Q: What does PBE give for HfWO<sub>4</sub> (space group P2<sub>1</sub>) (+3% biaxial strain in the (001) plane)?
A: The energy relative to the unstrained structure is 18.51 meV/atom and the mean biaxial stress (tension positive) is 9.405 GPa.

Task: estimate the PBEsol result for Li<sub>2</sub>HOCl (space group Pnma) (+2.4% biaxial strain in the (001) plane).
Answer: energy relative to the unstrained structure 1.395 meV/atom and mean biaxial stress (tension positive) 0.802 GPa

Q: What does MEAM (force field) give for hcp iridium (-1% biaxial strain in the (0001) plane)?
A: The energy relative to the unstrained structure is 7.756 meV/atom and the mean biaxial stress (tension positive) is -9.022 GPa.

Q: What does PET-MAD-S 1.6 (machine-learned potential) give for hexagonal perovskite cesium magnesium chloride (+1.5% uniaxial strain along [0001])?
A: The energy relative to the unstrained structure is 1.134 meV/atom and the stress along the uniaxial loading direction (positive for tension) is 0.853 GPa.

Task: estimate the Stillinger-Weber (force field) result for ordered Cd<sub>0.25</sub>Hg<sub>0.75</sub>Se (space group P-43m) (-0.5% biaxial strain in the (001) plane).
Answer: energy relative to the unstrained structure 0.310 meV/atom and mean biaxial stress (tension positive) -0.355 GPa

Q: What does MACE-MPA-0 (machine-learned potential) give for ordered Mg<sub>0.25</sub>Cd<sub>0.75</sub>S<sub>0.375</sub>Se<sub>0.625</sub> (space group Cm) (-2% biaxial strain in the (001) plane)?
A: The energy relative to the unstrained structure is 4.243 meV/atom and the mean biaxial stress (tension positive) is -1.218 GPa.

Q: What does PET-OMat-S (machine-learned potential) give for BaFe<sub>2</sub>PAs (space group I4mm) (+2.4% uniaxial strain along [110])?
A: The energy relative to the unstrained structure is 4.575 meV/atom and the stress along the uniaxial loading direction (positive for tension) is 3.124 GPa.

Task: estimate the EAM (force field) result for PtNiAgCu<sub>5</sub> (space group Pmm2) (+0.75% uniaxial strain along [001]).
Answer: energy relative to the unstrained structure 0.128 meV/atom and stress along the uniaxial loading direction (positive for tension) 0.432 GPa

Task: estimate the PBEsol result for ordered Sn<sub>1.5</sub>Ge<sub>0.5</sub>C (space group I-4m2) (+0.75% uniaxial strain along [110]).
Answer: energy relative to the unstrained structure 0.342 meV/atom and stress along the uniaxial loading direction (positive for tension) 0.755 GPa

Q: What does PET-OMAD-S (machine-learned potential) give for Cu<sub>6</sub>SbAsS<sub>8</sub> (space group Pm) (+1.2% biaxial strain in the (100) plane)?
A: The energy relative to the unstrained structure is 2.313 meV/atom and the mean biaxial stress (tension positive) is 1.693 GPa.

Task: estimate the r²SCAN result for ordered Hf<sub>0.25</sub>Ti<sub>0.75</sub>O<sub>2</sub> (space group Pmmm) (+0.8% uniaxial strain along [010]).
Answer: energy relative to the unstrained structure 0.786 meV/atom and stress along the uniaxial loading direction (positive for tension) 3.205 GPa

Q: What does PBE give for cubic diamond (carbon) (+4.5% uniaxial strain along [001])?
A: The energy relative to the unstrained structure is 35.53 meV/atom and the stress along the uniaxial loading direction (positive for tension) is 44.37 GPa.

Task: estimate the LDA result for Al2O3 (space group R3m) (+1.6% uniaxial strain along [0001]).
Answer: energy relative to the unstrained structure 2.568 meV/atom and stress along the uniaxial loading direction (positive for tension) 5.919 GPa

Task: estimate the PBE+D3(BJ) result for ordered Zn<sub>0.25</sub>Cd<sub>0.75</sub>Te (space group P-43m) (-3.6% uniaxial strain along [110]).
Answer: energy relative to the unstrained structure 5.728 meV/atom and stress along the uniaxial loading direction (positive for tension) -1.552 GPa

Q: What does CHGNet 0.3.0 (machine-learned potential) give for Ag<sub>4</sub>Cu<sub>3</sub>Al (space group Pmm2) (+3% biaxial strain in the (100) plane, other dimensions held)?
A: The energy relative to the unstrained structure is 17.67 meV/atom and the mean biaxial stress (tension positive) is 5.396 GPa.

Task: estimate the PBE result for RuCoNi<sub>2</sub>Si<sub>8</sub> (space group P2/m) (+2.4% biaxial strain in the (001) plane, other dimensions held) (remark: doubtful).
Answer: energy relative to the unstrained structure 15.83 meV/atom